Cu₃PtY₂Ge₄ (P4̄m2) was studied in r2SCAN meta-GGA, where its electrons per atom (filled shells, Ge 4s) equals 1.5, its band centre from the Fermi level (filled shells, Ge 4s) equals -9.14 eV, its electrons per atom (filled shells, Ge 4p) equals 3.1 and its band centre from the Fermi level (filled shells, Ge 4p) equals -3.71 eV.
Zn₅Cu₂Sr₅ (C2/m) was studied in r2SCAN meta-GGA, where its electrons per atom (filled shells, Cu 3d) equals 9.9, its band centre from the Fermi level (filled shells, Cu 3d) equals -3.09 eV, its electrons per atom (filled shells, Zn 3d) equals 10 and its band centre from the Fermi level (filled shells, Zn 3d) equals -7.41 eV.
Within r2SCAN meta-GGA, Zn₂Cu₂La (I4/mmm) is found to have an electrons per atom (filled shells, La 5d) of 2.6, a band centre from the Fermi level (filled shells, La 5d) of -2.26 eV, an electrons per atom (filled shells, La 4f) of 0.2, a band centre from the Fermi level (filled shells, La 4f) of -1.67 eV, an electrons per atom (filled shells, Cu 3d) of 9.7 and a band centre from the Fermi level (filled shells, Cu 3d) of -3.26 eV.
Within r2SCAN meta-GGA, YbGa2Ge3 (Cmc21) is found to have an electrons per atom (filled shells, Ga 4p) of 2.0, a band centre from the Fermi level (filled shells, Ga 4p) of -4.17 eV, an electrons per atom (filled shells, Ge 4s) of 1.2, a band centre from the Fermi level (filled shells, Ge 4s) of -9.20 eV, an electrons per atom (filled shells, Ge 4p) of 2.8 and a band centre from the Fermi level (filled shells, Ge 4p) of -3.53 eV.
Within r²SCAN+rVV10, C13H10F3NO2 (P-1) is found to have an electrons per atom (filled shells, C 2p) of 2.5, a band centre from the valence band top (filled shells, C 2p) of -5.88 eV, an electrons per atom (filled shells, H 1s) of 0.7, a band centre from the valence band top (filled shells, H 1s) of -6.18 eV, an electrons per atom (filled shells, O 2p) of 4.2 and a band centre from the valence band top (filled shells, O 2p) of -4.96 eV.
Within r²SCAN+rVV10, Tl3Bi2TiTe6 (C2/m) is found to have an electrons per atom (filled shells, Tl 6s) of 1.9, a band centre from the valence band top (filled shells, Tl 6s) of -5.65 eV, an electrons per atom (filled shells, Tl 6p) of 1.1, an electrons per atom (filled shells, Bi 6s) of 2.0, a band centre from the valence band top (filled shells, Bi 6s) of -11.44 eV and an electrons per atom (filled shells, Bi 6p) of 2.6.
Ta₄Ge₂C (Pbam) was studied in r2SCAN meta-GGA, where its electrons per atom (filled shells, C 2p) equals 3.3 and its band centre from the Fermi level (filled shells, C 2p) equals -4.92 eV.
Au₂K₆Rb₂O (P3̄1m) was studied in r2SCAN meta-GGA, where its electrons per atom (filled shells, O 2p) equals 5.4 and its band centre from the Fermi level (filled shells, O 2p) equals -2.16 eV.